Q: What does HSE06-D3(BJ)//r2SCAN+rVV10 give for the ligand transfer F* + BCl3 → Cl* + BFCl2, which hands Cl to a top Hf atom (originally bonded to 5 F and 3 O; already with 1 Cl in place of as many F) on F-covered monoclinic HfO2(-111), 18.3 F atoms/nm² (1.31 nm² cell) (remark: not checked against measurements; the starting surface has a lower form; the surface is metastable, as it has a lower form)?
A: The adsorption energy before reaction (negative if bound) is -0.50 eV.

Q: What does transition-state theory on rev-vdW-DF2//r2SCAN+rVV10 give for the reaction OMe* + H* → MeOH (ligand's removal by adsorbed hydrogen; following MeOH → OMe* + H*) on Ir(111) clean surface (1.02 nm² cell) (remark: not checked against measurements)?
A: The log10 of the rate constant of crossing the barrier in s⁻¹ (from the start of the path, 100 °C) is 7.5, the log10 of the rate constant of crossing the barrier in s⁻¹ (from the start of the path, 200 °C) is 8.6, the log10 of the rate constant of crossing the barrier in s⁻¹ (from the start of the path, 300 °C) is 9.4 and the log10 of the rate constant of crossing the barrier in s⁻¹ (from the start of the path, 400 °C) is 9.9.

Task: estimate the optB88-vdW//rev-vdW-DF2 result for the conversion of adsorbed BH3 and adsorbed fluorine into adsorbed BH2 and adsorbed HF on Ru(0001) (remark: not checked against measurements).
Answer: reaction energy (each species adsorbed separately) 0.90 eV

Task: estimate the ωB97M-V//r2SCAN+rVV10 result for MeSO3H adsorbed on amorphous SiO2 with 2.1 OSiMe3 and 2.1 OH per nm² (coverage 0.69 per nm², intact) (remark: not checked against measurements; distant slab atoms move, so it may depend on the cell's size; one small patch, and a learned potential made the glass; the surface is metastable, as it has a lower form).
Answer: adsorption energy (negative if bound) -0.99 eV

Task: estimate the r²SCAN result for an In atom (bonded to 5 O; 3.66 Å from the defect) at interstitial H (charge +1; as a hydroxyl; nearest metals Ga at 2.5 Å, Zn at 2.5 Å, Zn at 2.5 Å, Zn at 2.6 Å and Ga at 3.0 Å) in non-crystalline InGaZnO4 (remark: such values missed their lab check, which had only other elements; a learned potential made the glass).
Answer: quadrupole coupling C_Q of ¹¹⁵In 215 MHz and field-gradient asymmetry η 0.47

Q: What does HSE06 give for oxygen interstitial (O_i) in amorphous In-Ga oxide with In:Ga = 2:1 (at a site where it rests at charge 0 as a peroxide ion, with O bonded to Ga at 1.98 Å, In at 2.30 Å, In at 2.32 Å, and O bonded to Ga at 2.13 Å, In at 2.13 Å) (remark: a learned potential made the glass; not checked against measurements, and a related check on crystals missed; one site in one model)?
A: The transition level above valence band (0/-2) is 1.50 eV.

Q: What does r2SCAN + Landauer transport give for the fcc Cu Σ13 (510)[001] symmetric tilt GB with Ti at the boundary (substituting for Cu, 1.02 solute atoms per nm²) (remark: this method missed its lab check on pure metals' clean boundaries; what a magnetic solute adds depends strongly on the functional; the functionals differ on the solute's moment; may not be converged)?
A: The specific resistance of one spin channel alone (spin up) is 0.574 fΩ m² and the specific resistance of one spin channel alone (spin down) is 0.375 fΩ m².

Task: estimate the ωB97X-D3(BJ) result for the transition state for the gas-phase silylation reaction RhCl(PF3)2 + Si2H6 → Rh(SiH3)(PF3)2 + SiH3Cl (singlet path, step 1 of 2).
Answer: magnitude of the imaginary frequency 159 cm-1, Rh-Si distance (additional bond between the two reactants) 2.42 Å, Rh-Si Mayer bond order (additional bond between the two reactants) 0.50, Rh-H distance (additional bond between the two reactants) 1.93 Å, Rh-H Mayer bond order (additional bond between the two reactants) 0.25 and total Hirshfeld charge on the first reactant's atoms -0.01 e

Q: What does r²SCAN give for the H_{i}–F_{O} center in corundum (Al2O3) (charge -2, C1 symmetry, atom: the defect's H, with 2 Al as neighbours)?
A: The on-site force constant (stiffest axis, with all other atoms held) is 23.2 eV/Å², the on-site force constant (middle axis, with all other atoms held) is 6.62 eV/Å², the on-site force constant (softest axis, with all other atoms held) is 3.16 eV/Å² and the harmonic zero-point energy with H less that with D is 85 meV.

Q: What does HSE06 on r2SCAN geometries give for a Ga atom (bonded to 5 O; 3.29 Å from the defect) at an O vacancy holding two H (charge 0; as two H on metals; the missing O was bonded to 1 In, 1 Ga and 2 Zn; nearest metals Zn at 1.7 Å, Ga at 1.9 Å, Zn at 2.3 Å, In at 2.4 Å and Zn at 3.5 Å) in amorphous InGaZnO_x (In/Ga/Zn molar ratio 1/3/2) (remark: such values missed their lab check; a learned potential made the glass)?
A: The quadrupole coupling C_Q of ⁷¹Ga is 9.4 MHz.

Task: estimate the G0W0@PBEsol on r2SCAN+rVV10 geometries result for the perovskite compound BaSnO3 ((001) film at 0% biaxial strain, space group Pm-3m) (remark: not checked against measurements).
Answer: theoretical band gap 2.70 eV

Q: What does PBEsol give for wurtzite GaN with Zn on 16.7% of the cation sites and Nb on 8.33% of the cation sites (stress-free, one quasi-random Ga36Zn8Nb4N48 cell, uniform polarization reversal through the layered hexagonal structure) (remark: not checked against measurements)?
A: The switching barrier is 346.5 meV per formula unit, the energy of the reversed state relative to the start, with the dopants left in place is 1.4 meV per formula unit and the spontaneous polarization (half the charge switched along c) is 131.3 μC/cm².

Task: estimate the PBEsol result for aluminum-doped ZrO2 in the polar Pca2_1 phase, Al on 6.25% of cation sites with compensating V_O on 1.56% of O sites ((001) film at -3% biaxial strain, one quasi-random Zr30Al2O63 cell) (remark: not checked against measurements).
Answer: theoretical band gap (counting any defect levels) 3.60 eV

Q: What does scalar-relativistic LDA give for a neutral Mn atom interacting with a neutral La atom in vacuum (lowest electronic state found, relative to the separate atoms) (remark: not checked against measurements)?
A: The interaction energy (1.3 Å apart) is 25.12 eV, the interaction energy (1.4 Å apart) is 12.94 eV, the interaction energy (1.5 Å apart) is 5.462 eV, the interaction energy (1.6 Å apart) is 1.049 eV, the interaction energy (1.8 Å apart) is -2.880 eV and the interaction energy (2 Å apart) is -3.634 eV.

Task: estimate the HSE06-D3//r2SCAN+rVV10 result for Hf(NEtMe)4 adsorbed on Si(100)-(2×1), with one OH and one H on each dimer, and every OH on the same side of the row (coverage 0.42 per nm², reacted: HfC12H33N4 (with H from the surface, on O)) (remark: not checked against measurements; other products may be lower).
Answer: reactive adsorption energy from the gas (negative if exothermic) -2.50 eV

Task: estimate the r2SCAN+rVV10 result for gallium-doped wurtzite Al0.67Sc0.33N (8.33% of cation sites) ((0001) film at -1% biaxial strain, one quasi-random Al28Sc16Ga4N48 cell) (remark: not checked against measurements).
Answer: lattice constant a 3.233 Å and lattice constant c 5.082 Å

Q: What does ωB97M-V//ωB97X-D3(BJ) give for the gas-phase dissociative ionization e⁻ + CuCp(thf) → CuCp + THF⁺ + 2 e⁻ (thf: tetrahydrofuran) (remark: not checked against measurements)?
A: The thermochemical threshold energy at 0 K is 10.27 eV.

Q: What does r2SCAN+rVV10 on rev-vdW-DF2 geometries give for an ordered monolayer of the carboxylic acid C19H38O2 (R-COOH → RCOO* + H*, R = octadecyl, H* on a surface anion) on adsorbate-free monoclinic WO3(001) surface (remark: not checked against measurements; a small difference, which magnifies errors; at one density or more, protons moved, so the layer isn't quite the equation's product)?
A: The reaction energy per added molecule (on going from 1.84 to 3.69 per nm², negative if favourable) is -3.0 eV.

Task: estimate the ωB97M-V//ωB97X-D3(BJ) result for the gas-phase dissociation Al(O)Me⁻ → AlMe + O⁻ (remark: not checked against measurements).
Answer: dissociation energy at 0 K 4.41 eV

Q: What does HSE06 on r2SCAN+rVV10 geometries give for zinc blende AlN with Mg on 12.5% of the cation sites and Mo on 4.17% of the cation sites (stress-free, one quasi-random Al40Mg6Mo2N48 cell) (remark: not checked against measurements)?
A: The energy relative to the wurtzite phase is 56.2 meV per formula unit.

Task: estimate the ωB97X-D3(BJ) result for gaseous V(O)H3⁺ (doublet, rearranged, cation of: trihydridooxovanadium) (remark: lacks the spin-orbit correction).
Answer: Hirshfeld charge on the V atom 0.87 e, Hirshfeld charge on the O atom -0.29 e, least positive Hirshfeld charge on one H atom 0.10 e, most positive Hirshfeld charge on one H atom 0.23 e, Hirshfeld spin population on the V atom 0.94 and Hirshfeld spin population on the O atom 0.04

Q: What does r²SCAN give for a Bi_{Si} center in beta-N4Si3 (net spin 1 μB at charge 0 and 0 μB at charge -1, in a metastable form at charge 0) (remark: it has rearranged away from the named sites; one charge is never the lowest (negative U); from an extrapolated curve; such barriers missed their lab check, and real ones can be far lower)?
A: The classical capture barrier from the configuration-coordinate curves (hole capture at charge -1) is 0.08 eV.

Task: estimate the r2SCAN ΔSCF on r2SCAN+rVV10 geometries result for a surface Mo atom (bonded to H and 10 Mo, and to 2 C of the adsorbate; 0.1 Å above the adsorbate-free surface's top heavy atom) beside the adsorbed product of the step Et* → CH2=CH2* + H* (earlier: Et is adsorbed alone) on clean Mo(110) surface (coverage 0.89 per nm²) (remark: the product may have lower forms).
Answer: core-level Mo 3d5/2 binding energy (from the Fermi level, calibrated to one measured line) 227.88 eV, core-level Mo 3d5/2 binding-energy shift (relative to the substrate's own line) -0.01 eV, initial-state part of the Mo 3d5/2 shift (relative to the substrate's own line) 0.09 eV and final-state (screening) part of the Mo 3d5/2 shift (relative to the substrate's own line) -0.10 eV

Task: estimate the r2SCAN+rVV10 result for one CO2 molecule in amorphous Si36N22C28H54 (SiCN:H, [H] = 39 at.%) (at one cell's bottleneck, centred 2.18 Å from the nearest atom of the undisturbed glass, closest contact O to H 2.37 Å) (remark: the glass is a bond-switching model; for the intact gas, which may also react with the glass; the top is approximate, as no saddle converged).
Answer: length of the hop over the barrier 2.8 Å, largest net move of an atom of the glass in the hop over the barrier 0.6 Å, barrier of that single hop from its shallower side (at coarser settings) 0.01 eV and barrier of that single hop from its deeper side (at coarser settings) 0.32 eV

Task: estimate the scalar-relativistic r2SCAN result for a neutral Tc atom interacting with a neutral Rh atom in vacuum (lowest electronic state found, relative to the separate atoms) (remark: not checked against measurements; r2SCAN's free Tc atom has a configuration that isn't the lowest in CCSD(T)).
Answer: interaction energy (1.6 Å apart) 5.097 eV, interaction energy (1.8 Å apart) -0.517 eV and interaction energy (2 Å apart) -2.644 eV

Q: What does r2SCAN with spin–orbit coupling + Boltzmann transport with a constant mean free path give for B2 AlPd (No. 221) (r2SCAN structure) (remark: the same calculation in r2SCAN missed its lab check)?
A: The apparent carrier density from the size of the mean Hall coefficient at 295 K is 9.62 ×10²² cm⁻³ and the Hall mobility at 295 K per nm of mean free path is 0.795 cm²/(V s).

Q: What does HSE06-D3(BJ)//r2SCAN+rVV10 give for HfCl4 adsorbed on a full inhibitor layer of acetylacetone (enol) (bound by Hacac + OH* → C5H7O2* + H2O; 3.0 per nm²) on hydroxylated (-111) surface of monoclinic ZrO2, with 4.5 bridging OH groups per nm² (1.33 nm² cell) (remark: not checked against measurements; the adsorbed precursor has a lower state, perhaps behind a barrier)?
A: The molecular adsorption energy (negative if bound) is -0.49 eV.

Task: estimate the r2SCAN with HSE06 band edges result for a Ni_{Be} center in wurtzite BeO (No. 186) (remark: this method missed its lab check on levels).
Answer: zero phonon line (hole capture at charge -1) 5.73 eV, relaxation energy (hole capture at charge -1) 1.06 eV, mean phonon energy (hole capture at charge -1) 106 meV, lower bound on the Huang Rhys factor (hole capture at charge -1) 10.0, classical barrier to nonradiative capture (hole capture at charge -1) 5.13 eV and emission width at 300 K (hole capture at charge -1) 0.80 eV

Q: What does PBE0-D3(BJ)//ωB97X-D3(BJ) give for gaseous Pd(O2CH)⁻ (singlet, rearranged, anion of: (formato)palladium)?
A: The electronic energy of the triplet relative to the singlet is 0.43 eV.

Task: estimate the RPBE//r2SCAN+rVV10 result for the reaction AlCl3(g) → AlCl2* + Cl* (dissociative adsorption) at two neighbouring atoms of a step's edge (bare Si and bare Si) on otherwise H-terminated 4H-SiC(000-1) with bilayer steps (2.62 nm² cell) (remark: not checked against measurements; a structure isn't fully relaxed; its electronic state is in doubt).
Answer: adsorption energy before reaction (negative if bound) -2.21 eV

Task: estimate the ωB97X-D3(BJ) result for gaseous SbOBr⁻ (doublet, anion of: bromooxoantimony).
Answer: harmonic wavenumber (mode 1 of 3 in ascending order) 142 cm-1, harmonic wavenumber (mode 2 of 3 in ascending order) 202 cm-1 and harmonic wavenumber (mode 3 of 3 in ascending order) 822 cm-1

Q: What does LAK on r2SCAN geometries give for a Zn atom (bonded to 5 O at 2.01 to 2.16 Å) (the lower in coupling of 2 such) in amorphous InGaZnO_x (In/Ga/Zn molar ratio 1/3/6) (defect-free, quenched sample 4) (remark: such values missed their lab check; a learned potential made the glass)?
A: The quadrupole coupling C_Q of ⁶⁷Zn is 14.5 MHz.